Simulation summary

Within PBEsol, orthorhombic Fe-Pt-Pd-Ni compound Fe<sub>2</sub>PtPdNi<sub>4</sub> (Pmm2, no. 25) is found to have a magnetic moment per atom of 1.17 μB/atom. Within PET-OMAD-S (machine-learned potential), tetragonal Y-Au-Hg compound YAu<sub>4</sub>Hg<sub>2</sub> (I4/mmm, no. 139) is found to have a ΔE<sub>f</sub> of -0.34 eV per atom.